First-principles data

## transition state of the gas-phase protolysis Ti(N(CH3)2)4 + CH3OH → Ti(N(CH3)2)3(CH3O) + HN(CH3)2, on the singlet surface
ωB97X-D3(BJ) results
interatomic distance R(Ti-N) of the cleaving bond: 2.10 Å
Mayer bond order for the Ti-N bond being cleaved: 0.69
interatomic distance R(H-O) of the cleaving bond: 1.10 Å
Mayer bond order for the H-O bond being cleaved: 0.63
length of the forming Ti–O bond: 2.22 Å
MBO of the forming Ti–O bond: 0.41

## a-InGaZnO₄ obtained at a quenching rate of 3 K ps⁻¹, O atom (bonded to 1 Ga and 2 Zn at 1.79 to 1.97 Å), pristine, quenched model 8
r2SCAN meta-GGA results
remark: such values missed their lab check; a learned potential made the glass
¹⁷O NMR quadrupolar coupling parameter C_Q: 4.89 MHz
η (EFG): 0.30

## Ru(C6H6)(chd) adsorbed on Ru(10-15) precovered with 11.8 H per nm², 1.69 nm² cell, chd: 1,3-cyclohexadiene
rev-vdW-DF2 results
remark: this method missed its lab check on clean surfaces; an adsorbed state may be short-lived
coverage-induced change in adsorption energy from the clean surface (positive if weaker): 1.44 eV

## Ga–O bond cleavage in Ga(OH)F(H₂O)-OGa(OH)₂(H₂O) (a cluster model of Ga₂O₃) by H₃PO₄ in aqueous solution, 3 additional explicit water molecules, 1 M etchant, pathway in which the metal first binds the incoming group
ωB97M-V/SMD//B3LYP-D4 results
remark: this method missed its lab check; includes the metal's uptake of water; the metal may hold too few waters; forms with a further bridge, which can be much lower, were left out
ΔG of the reactant complex vs. separated reactants (25 °C): 2.6 kJ mol⁻¹
G(TS1) − G(separated reactants) for Ga–O bond formation with H transfer at 25 °C: 11.7 kJ mol⁻¹
free energy at 25 °C of the intermediate with the bond unbroken and a new non-aqua ligand on the metal centre, relative to the isolated reactants: -49.4 kJ mol⁻¹
Gibbs free energy change ΔG on going from the separated reactants to the second TS (Ga–O scission) at 25 °C: 1.3 kJ mol⁻¹
product-complex free energy at 25 °C, referenced to the free reactants: -8.0 kJ mol⁻¹

## clean Si(100)-p(2×2) with buckled dimers, reaction AsH3 → AsH2* + H*, 1.18 nm² periodic slab model
HSE06-D3(BJ)//r2SCAN+rVV10 results
remark: not checked against measurements
reaction energy from the separated reactants to the adsorbed products: -2.42 eV

## isolated neutral Tc–Tc diatomic system, lowest-lying state found, central collision (b = 0), energy in the centre-of-mass frame
scalar-relativistic ωB97M-V results
remark: not checked against measurements
r_min at 1 eV: 1.645 Å
r_min at 3 eV: 1.589 Å
r_min at 10 eV: 1.475 Å
r_min at 30 eV: 1.321 Å
r_min at 100 eV: 1.109 Å
r_min at 300 eV: 0.903 Å

## Sn-substitutional In in freestanding ML 1T-SnSe₂
rev-vdW-DF2 results
q at E_F = E_VBM + E_g/2: -1 e

## N(CH₃)₂(ads) → CH₃NCH₂(ads) + H(ads) on Si-terminated tetragonal MoSi₂(112)
harmonic transition-state theory on RPBE//rev-vdW-DF2 results
base-10 logarithm of the forward reaction rate constant in s⁻¹ at 200 °C: -0.3
base-10 logarithm of the forward reaction rate constant in s⁻¹ at 300 °C: 1.9
base-10 logarithm of the forward reaction rate constant in s⁻¹ at 400 °C: 3.4
300 °C reverse rate constant per site at unit coverages, log10(k/s⁻¹): 6.4

## non-crystalline In-Zn oxide of metal composition In:Zn = 2:1, H atom (neighbours Zn at 1.70 Å (which has 4 O), Zn at 1.82 Å (4 O), In at 2.33 Å (4 O); nearest O at 2.59 and 2.76 Å) at an O vacancy holding one H (charge 0; as H on metal; the missing O was bonded to 2 In and 1 Zn; nearest metals In at 2.0 Å, In at 2.0 Å, Zn at 3.0 Å, Zn at 3.3 Å and In at 3.7 Å)
r2SCAN meta-GGA results
remark: a learned potential made the glass; it may ionize in a larger cell; this form is never the stable one in HSE06
s-like net spin within the atom's PAW radius: 0.012 electrons

## Pd at the Cu(111)/TaN(0001) coincidence interface with Ta-terminated WC-type TaN, A = 0.66 nm² per solute, coincidence lattice of 4:3 surface meshes, azimuthal rotation 30°, TaN strained by -0.6% and -0.6%
RPBE results
remark: the same calculation in r2SCAN missed its lab check; an idealized interface, with no sites tried inside the TaN; the conductor would break within itself first
solute-induced change in the work of separation per solute atom in the Rice-Wang model, solute on the TaN side after fracture (negative = embrittling): -0.75 eV

## gas-phase reaction NiO → Ni + O
optB88-vdW//PBE0-D3(BJ) results
remark: not checked against measurements; a ground state's spin is unsure
reaction enthalpy at 298 K: 460.5 kJ mol⁻¹

## a-InGaZnO (In:Ga:Zn = 3:1:2), Ga atom (neighbours O at 1.83, 1.84, 1.87 and 1.89 Å; nearest metal Ga at 2.78 Å), pristine, quenched model 6
r2SCAN ΔSCF results
remark: not checked against measurements; a learned potential made the glass
Ga 2p binding energy relative to the average for gallium in the defect-free film: 0.10 eV

## hexagonal La₃TiSb₅ (P6₃/mcm, hexagonal), structure optimized with r2SCAN
r2SCAN + Boltzmann transport with a constant relaxation time results
remark: this method missed its lab check on Hall coefficients for a constant mean free path; without dispersion, so weakly bound layers or chains may lie too far apart; the mean Hall coefficient's sign depends on the scattering that is assumed; so anisotropic that a polycrystal's value can lie far from the mean
ordinary Hall coefficient for B ∥ a and ω_cτ ≪ 1 at 295 K (R_H < 0 for electrons): 9.70 ×10⁻¹⁰ m³/C
295 K low-field ordinary Hall coefficient (B along c, electrons negative, holes positive): -1.90 ×10⁻¹⁰ m³/C
orientationally averaged weak-field ordinary Hall coefficient at 295 K: 5.84 ×10⁻¹⁰ m³/C

## cubic NiAl (nickel monoaluminide) (Pm-3m, cubic), zirconium diffusing by the vacancy mechanism, substituting for Al, as a complex with a vacant Al site
r2SCAN meta-GGA results
remark: not checked against measurements
binding energy of the solute–vacancy pair (positive values mean binding): 0.57 eV

## amorphous Al₂O₃ surface bearing 7.2 OH groups per nm², bis(ethylbenzene)molybdenum adsorbed on a full inhibitor layer of (dimethylamino)trimethylsilane (bound by SiMe3(NMe2) + H* → SiC3H9* + C2H7N; 2.7 per nm²), less one molecule per cell,, surface cell area 1.11 nm², p = 10 Pa
transition-state theory on HSE06-D3(BJ)//r2SCAN+rVV10 results
remark: not checked against measurements; crowded by its periodic images; one patch of a glass that a learned potential made; the slab has a lower form; with estimated vibrations
log10 of the equilibrium fractional coverage by the intact molecule at 250 °C, ignoring reactions: -5.2

## Hacac adsorbed on Mo(111), Hacac: acetylacetone (enol)
rev-vdW-DF2 results
shortest C-Mo distance (adsorbate C, surface Mo): 2.15 Å
shortest O-Mo distance (adsorbate O, surface Mo): 2.02 Å
r_max(C–C), adsorbate-internal bonds: 1.52 Å
largest C-O bond length inside the adsorbate: 1.48 Å

## F at the coincidence interface of Mo(110) with Ta-terminated WC-type TaN(0001), one solute atom per 1.05 nm², matched at 15:14 surface cells, rotated by 0.4°, TaN strained by 1.4% and -0.7%
RPBE results
remark: the same calculation in r2SCAN missed its lab check; an idealized interface, with no sites tried inside the TaN
solute-induced change in the work of separation per solute atom in the Rice-Wang model, solute on the Mo side after fracture (negative = embrittling): -3.66 eV

## α-cristobalite SiO2(101) with 4.9 single silanols per nm², reaction O-H* + SiH(NMe2)3 → O-Si(NMe2)3* + H2 (first ligand exchange), 1.63 nm² cell
ωB97M-V//r2SCAN+rVV10 results
remark: r2SCAN+rVV10 missed its lab check on barriers
E_a (relative to the adsorbed state): 1.95 eV
apparent activation energy (TS relative to the separated reactants): 0.97 eV
reverse activation energy from the adsorbed products: 2.91 eV
energetic span δE, max(E_j − E_i) with state j after state i, desorption included: 1.95 eV

## C₂H₄ adsorbed on Ir(111)-(2×2)-O with 0.25 ML O in fcc hollows, coverage 0.98 × 10¹⁴ cm⁻², molecular state
r2SCAN+rVV10 results
deformation energy of the surface: 0.48 eV
deformation energy of the adsorbate: 0.43 eV
interaction energy of adsorbate and substrate frozen in their adsorbed geometries: -2.33 eV
E_ads,nl (nonlocal dispersion part of the adsorption energy): -0.33 eV
change in zero-point vibrational energy on adsorption: 0.10 eV
highest-frequency harmonic mode of the adsorbate: 3221 cm^-1

## cubic WN (tungsten mononitride) (Pm-3m, cubic), nitrogen-site nickel (NiN), Δμ_i ≤ 0 and vacancy E_f ≥ 0 as the only bounds on the rich limits, no limits from other compounds
optB86b-vdW on r2SCAN geometries results
remark: not checked against measurements
Ni impurity formation energy in the W-rich limit, referenced to bulk Ni: 1.89 eV
Ni impurity formation energy in the N-rich limit, referenced to bulk Ni: 2.97 eV

## isolated system of one neutral osmium atom and one neutral gold atom, lowest state found, E(AB) − E(A) − E(B)
scalar-relativistic PBE0 results
remark: not checked against measurements; lacks spin-orbit coupling, which matters here
pair potential V(r) at r = 2 Å: 1.156 eV
pair potential V(r) at r = 2.2 Å: -1.147 eV
pair potential V(r) at r = 2.4 Å: -1.839 eV

## reaction of adsorbed MoO₂(NH₃)Br to form adsorbed MoO₂(HBr)(NH₂) at the molybdenum/nitrogen-terminated (001) face of beta-phase Mo₂N
optB88-vdW//rev-vdW-DF2 results
remark: this method puts whole depositions too far uphill
ΔE_r (each adsorbed species calculated separately): 1.40 eV

## gas-phase oxidative addition RhCp(CO) + HI → RhHCpI(CO)
ωB97M-V//ωB97X-D3(BJ) results
remark: this method missed its lab check on transition metals' reaction enthalpies
enthalpy of reaction at 298 K: -206.5 kJ mol⁻¹
Gibbs free energy of reaction at 100 °C and 1 bar: -148.6 kJ mol⁻¹
Gibbs free energy of reaction at 200 °C and 1 bar: -132.6 kJ mol⁻¹
Gibbs free energy of reaction at 300 °C and 1 bar: -116.5 kJ mol⁻¹
Gibbs free energy of reaction at 400 °C and 1 bar: -100.5 kJ mol⁻¹

## a Ge vacancy near the interface of SiO2 on Si0.75Ge0.25(001) strained to Si, 6.3 Å into the Si0.75Ge0.25 from interface 1, at a site bonded to 1 Ge + 3 Si
TASK results
remark: one site in one model; shallow levels aren't counted; a nearby site is lower; a lower state of another sort isn't counted
q(E_F = E_VBM), Si₀.₇₅Ge₀.₂₅: 0.00 e
equilibrium charge state with E_F at the conduction band edge of Si₀.₇₅Ge₀.₂₅: -2 e

## F atom loss from the rearranged gas-phase InF₃(CO)⁺ ion to give InF₂(CO)⁺
ωB97M-V//ωB97X-D3(BJ) results
remark: not checked against measurements
E_diss at 0 K: 1.14 eV

## BN (F-43m), vacancy of B next to a vacancy of N, charge -1, spin 1/2, about Cs symmetry, nucleus: N with 4 B at 1.56 to 1.59 Å, 2.45 Å from the atom with the most spin, mean of 2 alike
r2SCAN on HSE06 geometries results
¹⁴N NQCC: 0.14 MHz
N↑ − N↓ in the atom's Voronoi cell: 0.038 electrons

## B-tantala, tantalum-site rhodium (RhTa)
HSE06 hybrid DFT results
remark: this charge state isn't settled
distance between Rh and its nearest neighbor O in the 0 charge state: 1.75 Å
rhodium displacement from the lattice site in the 0 charge state: 0.14 Å
distance between Rh and its nearest neighbor O in the -1 charge state: 1.86 Å
rhodium displacement from the lattice site in the -1 charge state: 0.16 Å
distance between Rh and its nearest neighbor O in the -2 charge state: 1.95 Å
rhodium displacement from the lattice site in the -2 charge state: 0.19 Å

## single Mo adatom on a coherently strained Cu bilayer on a substrate of Rh(111)
DFT (PBEsol) results
remark: not checked against measurements; the adatom is metastable, as it's lower once it enters or rearranges the surface; functionals disagree on its spin; the added element's arrangement is assumed
exchange diffusion barrier with a surface atom: 0.291 eV

## bare NiSi(010), in the setting Pnma, whose b is the shortest axis, surface Si atom (bonded to 4 Ni and Si, and to Al of the adsorbate; 0.1 Å above the adsorbate-free surface's top heavy atom) beside reacted AlMe2Cl (split into CH3AlCl (on Ni and Si) and CH3 (on Si)), coverage 0.89 per nm²
r2SCAN ΔSCF on r2SCAN+rVV10 geometries results
remark: its lab check passed, but had no case like this; the thin slab distorts; the surface is metastable, as it has a lower form; other products may be lower
Fermi-referenced Si 2p3/2 XPS binding energy calibrated to a single measured peak: 98.82 eV
Si 2p3/2 BE shift from the substrate signal: -0.75 eV
Si 2p3/2 BE shift from the substrate line (initial-state part only): -0.61 eV
final-state term of ΔE_B(Si 2p3/2) relative to the substrate peak: -0.14 eV

## aqueous cleavage of the Si-O bond of Si(CH3)3-OSiH3 (a cluster model of a low-k organosilicate) by acetic acid, extra explicit waters: 3, etchant: 1 M, mechanism: associative
LC-ωPBE-D3(BJ)/SMD//B3LYP-D4 results
remark: this method missed its lab check; in ωB97M-V/SMD it lies below a neighboring minimum, so is no barrier from that side
free energy of the second transition state (Si–O bond breaking and hydrogen transfer) with respect to the isolated reactants at 25 °C: 108.1 kJ mol⁻¹

## hydroxylated (-111) face of monoclinic-phase HfO₂ bearing 2.3 terminal and 2.3 bridging OH groups per square nanometer, surface O atom (bonded to Hf, and to Hf of the adsorbate; accepting an H bond from O; level with the adsorbate-free surface's top heavy atom) beside the adsorbed product of the step O-Hf(C5H5)(NMe2)2* + H2O → O-Hf(C5H5)(NMe2)(OH)* + HNMe2 (earlier: HfCp(NMe2)3 binds at O-H and loses NMe2 as HNMe2), adsorbate coverage of 0.76 per nm²
r2SCAN ΔSCF on r2SCAN+rVV10 geometries results
remark: its lab check passed, but had no case like this; the product may have lower forms
O 1s core-electron binding energy (CEBE) from the adsorbate-free substrate's vacuum level on a scale anchored to one measured line: 534.86 eV
O 1s BE shift from the substrate signal: -0.34 eV
O 1s BE shift from the substrate line (initial-state part only): -0.38 eV
final-state term of ΔE_B(O 1s) relative to the substrate peak: 0.04 eV

## WOF₄(ads) → WOF₃(ads) + F(ads) on the W(110) surface
harmonic transition-state theory on r2SCAN+rVV10//rev-vdW-DF2 results
remark: the same calculation in rev-vdW-DF2 missed its lab check on barriers
base-10 logarithm of the forward reaction rate constant in s⁻¹ at 200 °C: 11.0
base-10 logarithm of the forward reaction rate constant in s⁻¹ at 300 °C: 11.4
base-10 logarithm of the forward reaction rate constant in s⁻¹ at 400 °C: 11.6
300 °C reverse rate constant per site at unit coverages, log10(k/s⁻¹): 4.1
base-10 logarithm of the reactive sticking coefficient at 300 °C: 0.0